Crystal & System & Theory & Remark & Fermi level above the amorphous InGaZnO4 VBM at which charge states +2 and +1 have equal formation energy [eV] \\
\hline
an O vacancy with added NH near the interface of amorphous SiO2 on amorphous InGaZnO4 & 1.6 Å into the amorphous SiO2 from interface 1 & HSE06 & one site in one model; a metastable level; the passivant doesn't stay bonded at the defect; this method missed its lab check & 0.49 \\